{"compound": "titanium cluster (n = 2) on a bare RuO2(110) substrate", "system": "lowest form found, including any reaction with the surface", "method": "r²SCAN+rVV10", "remark": "this method missed its lab check; it reacts with the surface, and a lower structure may well be missing; the slab's magnetism may be an artefact", "cluster binding energy per atom vs. separated adatoms on the surface (positive = bound) [eV]": 0.84, "E/atom above the bulk metal [eV]": -3.71, "average binding energy per atom of the supported cluster, free-atom reference (positive = bound) [eV]": 8.58}
{"compound": "a 2-atom Mo cluster on TiN(111), with a full layer of F in the places of the next N", "system": "lowest form found, unreacted with the surface", "method": "r²SCAN+rVV10", "remark": "this method missed its lab check; rests on an intact structure that is metastable against reacting with the surface; an idealized termination", "cluster binding energy per atom vs. separated adatoms on the surface (positive = bound) [eV]": 1.29, "energy cost of splitting off one atom as an isolated adatom [eV]": 2.59, "E/atom above the bulk metal [eV]": 4.50, "average binding energy per atom of the supported cluster, free-atom reference (positive = bound) [eV]": 1.49}
{"compound": "a 5-atom Co cluster on monolayer h-BN", "system": "lowest form found, unreacted with the surface", "method": "r²SCAN+rVV10", "remark": "this method missed its lab check", "cluster binding energy per atom vs. separated adatoms on the surface (positive = bound) [eV]": 1.61, "energy cost of splitting off one atom as an isolated adatom [eV]": 2.54, "average binding energy per atom of the supported cluster, free-atom reference (positive = bound) [eV]": 2.36, "reaction energy for dissociation into adsorbed fragments of 3 and 2 atoms [eV]": 3.06}
{"compound": "molybdenum cluster (n = 5) on a bare AlN(10-10) substrate", "system": "lowest form found, unreacted with the surface", "method": "rev-vdW-DF2", "remark": "the same calculation in r2SCAN+rVV10 missed its lab check; a larger cell may hold a lower, longer shape", "cluster binding energy per atom vs. separated adatoms on the surface (positive = bound) [eV]": 2.01, "energy cost of splitting off one atom as an isolated adatom [eV]": 2.83, "E/atom above the bulk metal [eV]": 1.99, "average binding energy per atom of the supported cluster, free-atom reference (positive = bound) [eV]": 4.77, "reaction energy for dissociation into adsorbed fragments of 3 and 2 atoms [eV]": 2.20}
{"compound": "2-atom silver cluster on the (111) surface of silicon, each top Si atom capped by one H", "system": "lowest form found, unreacted with the surface", "method": "r²SCAN+rVV10", "remark": "this method missed its lab check", "cluster binding energy per atom vs. separated adatoms on the surface (positive = bound) [eV]": 0.64, "energy cost of splitting off one atom as an isolated adatom [eV]": 1.29, "E/atom above the bulk metal [eV]": 1.90, "average binding energy per atom of the supported cluster, free-atom reference (positive = bound) [eV]": 1.27}
{"compound": "W2 adsorbed on CH3-terminated α-cristobalite SiO2(101) (4.9 Si-CH3/nm²)", "system": "lowest form found, unreacted with the surface", "method": "DFT-PBEsol", "remark": "the same calculation in r2SCAN+rVV10 missed its lab check; rests on an intact structure that is metastable against reacting with the surface", "cluster binding energy per atom vs. separated adatoms on the surface (positive = bound) [eV]": 2.80, "energy cost of splitting off one atom as an isolated adatom [eV]": 5.60}
{"compound": "Cu cluster with 4 atoms on Ta(110)", "system": "lowest form found, unreacted with the surface", "method": "r²SCAN+rVV10", "remark": "this method missed its lab check", "cluster binding energy per atom vs. separated adatoms on the surface (positive = bound) [eV]": 0.10, "energy cost of splitting off one atom as an isolated adatom [eV]": 0.14, "E/atom above the bulk metal [eV]": -0.06, "average binding energy per atom of the supported cluster, free-atom reference (positive = bound) [eV]": 4.19, "reaction energy for dissociation into adsorbed fragments of 2 and 2 atoms [eV]": 0.20}
{"compound": "adsorbed Ru cluster of size n = 4 on Ru(0001)", "system": "lowest form found, unreacted with the surface", "method": "RPBE", "remark": "the same calculation in r2SCAN+rVV10 missed its lab check; a larger cell may hold a lower, longer shape", "cluster binding energy per atom vs. separated adatoms on the surface (positive = bound) [eV]": 0.32, "energy cost of splitting off one atom as an isolated adatom [eV]": 0.38, "E/atom above the bulk metal [eV]": 0.87, "average binding energy per atom of the supported cluster, free-atom reference (positive = bound) [eV]": 5.10, "reaction energy for dissociation into adsorbed fragments of 2 and 2 atoms [eV]": 0.86}
{"compound": "Al4 cluster adsorbed on the bare WC(0001) surface with W termination", "system": "lowest form found, unreacted with the surface", "method": "DFT-PBEsol", "remark": "the same calculation in r2SCAN+rVV10 missed its lab check; a larger cell may hold a lower, longer shape", "cluster binding energy per atom vs. separated adatoms on the surface (positive = bound) [eV]": 0.90, "energy cost of splitting off one atom as an isolated adatom [eV]": 0.99, "E/atom above the bulk metal [eV]": -0.52, "average binding energy per atom of the supported cluster, free-atom reference (positive = bound) [eV]": 4.33, "reaction energy for dissociation into adsorbed fragments of 2 and 2 atoms [eV]": 1.70}
{"compound": "Pt2 cluster adsorbed on clean alpha-Al2O3(0001)", "system": "lowest form found, unreacted with the surface", "method": "rev-vdW-DF2", "remark": "the same calculation in r2SCAN+rVV10 missed its lab check; the flat form isn't level", "cluster binding energy per atom vs. separated adatoms on the surface (positive = bound) [eV]": 0.90, "energy cost of splitting off one atom as an isolated adatom [eV]": 1.81, "E/atom above the bulk metal [eV]": 2.57}
{"compound": "cluster of 6 Rh atoms on a MoSe2 monolayer", "system": "lowest form found, unreacted with the surface", "method": "HSE06+D3(BJ)//r²SCAN+rVV10", "remark": "the same calculation in r2SCAN+rVV10 missed its lab check", "cluster binding energy per atom vs. separated adatoms on the surface (positive = bound) [eV]": 0.73, "average binding energy per atom of the supported cluster, free-atom reference (positive = bound) [eV]": 3.23}
{"compound": "Pd cluster with 3 atoms on W(110)", "system": "lowest form found, unreacted with the surface", "method": "r²SCAN+rVV10", "remark": "this method missed its lab check", "cluster binding energy per atom vs. separated adatoms on the surface (positive = bound) [eV]": 0.09, "energy cost of splitting off one atom as an isolated adatom [eV]": 0.17, "average binding energy per atom of the supported cluster, free-atom reference (positive = bound) [eV]": 5.12}
{"compound": "a 4-atom Mo cluster on bare β-Mo2N(001)", "system": "lowest form found, unreacted with the surface", "method": "r²SCAN+rVV10", "remark": "this method missed its lab check; the slab's magnetism may be an artefact", "cluster binding energy per atom vs. separated adatoms on the surface (positive = bound) [eV]": 0.91, "E/atom above the bulk metal [eV]": 1.47, "average binding energy per atom of the supported cluster, free-atom reference (positive = bound) [eV]": 4.52}
{"compound": "silver cluster (n = 2) on a bare MgO(100) substrate", "system": "lowest form found, unreacted with the surface", "method": "rev-vdW-DF2", "remark": "the same calculation in r2SCAN+rVV10 missed its lab check", "cluster binding energy per atom vs. separated adatoms on the surface (positive = bound) [eV]": 0.77, "energy cost of splitting off one atom as an isolated adatom [eV]": 1.55, "E/atom above the bulk metal [eV]": 1.42, "average binding energy per atom of the supported cluster, free-atom reference (positive = bound) [eV]": 1.34}
{"compound": "a 6-atom Al cluster on bare cubic TaN(100), distorted", "system": "lowest form found, unreacted with the surface", "method": "r²SCAN+rVV10", "remark": "this method missed its lab check; a larger cell may hold a lower, longer shape; the slab's magnetism may be an artefact; a soft, vacancy-free slab, unlike the real crystal", "cluster binding energy per atom vs. separated adatoms on the surface (positive = bound) [eV]": 0.20, "energy cost of splitting off one atom as an isolated adatom [eV]": 0.26, "E/atom above the bulk metal [eV]": 0.15, "average binding energy per atom of the supported cluster, free-atom reference (positive = bound) [eV]": 3.58, "reaction energy for dissociation into adsorbed fragments of 4 and 2 atoms [eV]": 0.19, "reaction energy for dissociation into adsorbed fragments of 3 and 3 atoms [eV]": 0.33}
{"compound": "W cluster with 4 atoms on Ti(0001)", "system": "lowest form found, unreacted with the surface", "method": "r²SCAN+rVV10", "remark": "this method missed its lab check; the slab's magnetism may be an artefact", "cluster binding energy per atom vs. separated adatoms on the surface (positive = bound) [eV]": 1.10, "E/atom above the bulk metal [eV]": 1.77, "average binding energy per atom of the supported cluster, free-atom reference (positive = bound) [eV]": 6.59, "reaction energy for dissociation into adsorbed fragments of 2 and 2 atoms [eV]": 2.24}
{"compound": "Rh cluster with 3 atoms on Al(111)", "system": "lowest form found, including any reaction with the surface", "method": "r²SCAN+rVV10", "remark": "this method missed its lab check; may include a change of the surface itself; it reacts with the surface, and a lower structure may well be missing", "cluster binding energy per atom vs. separated adatoms on the surface (positive = bound) [eV]": 0.94, "E/atom above the bulk metal [eV]": -0.68, "average binding energy per atom of the supported cluster, free-atom reference (positive = bound) [eV]": 6.47}
{"compound": "Mo 4-atom cluster on the bare (001) face of tetragonal W2N (β-Mo2N-type)", "system": "lowest form found, unreacted with the surface", "method": "RPBE", "remark": "the same calculation in r2SCAN+rVV10 missed its lab check; rests on an intact structure that is metastable against reacting with the surface; the surface is metastable, as it has a lower form", "cluster binding energy per atom vs. separated adatoms on the surface (positive = bound) [eV]": 0.67, "energy cost of splitting off one atom as an isolated adatom [eV]": 1.32, "E/atom above the bulk metal [eV]": 1.15, "average binding energy per atom of the supported cluster, free-atom reference (positive = bound) [eV]": 4.50, "reaction energy for dissociation into adsorbed fragments of 2 and 2 atoms [eV]": 1.80}
{"compound": "a 5-atom Ru cluster on Pt(111)", "system": "lowest form found, unreacted with the surface", "method": "DFT-PBEsol", "remark": "the same calculation in r2SCAN+rVV10 missed its lab check", "cluster binding energy per atom vs. separated adatoms on the surface (positive = bound) [eV]": 0.96, "energy cost of splitting off one atom as an isolated adatom [eV]": 1.19, "E/atom above the bulk metal [eV]": 1.54, "average binding energy per atom of the supported cluster, free-atom reference (positive = bound) [eV]": 6.23, "reaction energy for dissociation into adsorbed fragments of 3 and 2 atoms [eV]": 1.81}
{"compound": "Co cluster with 5 atoms on Cu(100)", "system": "lowest form found, unreacted with the surface", "method": "r²SCAN+rVV10", "remark": "this method missed its lab check", "cluster binding energy per atom vs. separated adatoms on the surface (positive = bound) [eV]": 0.46, "energy cost of splitting off one atom as an isolated adatom [eV]": 0.53, "average binding energy per atom of the supported cluster, free-atom reference (positive = bound) [eV]": 3.87, "reaction energy for dissociation into adsorbed fragments of 3 and 2 atoms [eV]": 0.90}
{"compound": "Ni cluster with 3 atoms on Rh(111)", "system": "lowest form found, unreacted with the surface", "method": "RPBE", "remark": "the same calculation in r2SCAN+rVV10 missed its lab check", "cluster binding energy per atom vs. separated adatoms on the surface (positive = bound) [eV]": 0.30, "energy cost of splitting off one atom as an isolated adatom [eV]": 0.61, "E/atom above the bulk metal [eV]": 0.64, "average binding energy per atom of the supported cluster, free-atom reference (positive = bound) [eV]": 3.50}
{"compound": "a 6-atom Mo cluster on monolayer WSe2", "system": "lowest form found, unreacted with the surface", "method": "DFT-PBEsol", "remark": "the same calculation in r2SCAN+rVV10 missed its lab check", "cluster binding energy per atom vs. separated adatoms on the surface (positive = bound) [eV]": 3.41, "energy cost of splitting off one atom as an isolated adatom [eV]": 4.71, "E/atom above the bulk metal [eV]": 2.76, "average binding energy per atom of the supported cluster, free-atom reference (positive = bound) [eV]": 4.36, "reaction energy for dissociation into adsorbed fragments of 3 and 3 atoms [eV]": 6.17}
{"compound": "rhodium cluster (n = 4) on a bare TaC(100) substrate", "system": "lowest form found, unreacted with the surface", "method": "RPBE", "remark": "the same calculation in r2SCAN+rVV10 missed its lab check", "cluster binding energy per atom vs. separated adatoms on the surface (positive = bound) [eV]": 0.33, "energy cost of splitting off one atom as an isolated adatom [eV]": 0.39, "E/atom above the bulk metal [eV]": 0.42, "average binding energy per atom of the supported cluster, free-atom reference (positive = bound) [eV]": 4.57, "reaction energy for dissociation into adsorbed fragments of 2 and 2 atoms [eV]": 0.43}
{"compound": "3-atom Pt nanocluster on the (0001) face of 4H-SiC, with one hydrogen atom bound to each outermost silicon atom", "system": "lowest form found, including any reaction with the surface", "method": "r²SCAN+rVV10", "remark": "this method missed its lab check; it reacts with the surface, and a lower structure may well be missing", "cluster binding energy per atom vs. separated adatoms on the surface (positive = bound) [eV]": 0.84, "E/atom above the bulk metal [eV]": 1.00, "average binding energy per atom of the supported cluster, free-atom reference (positive = bound) [eV]": 5.11}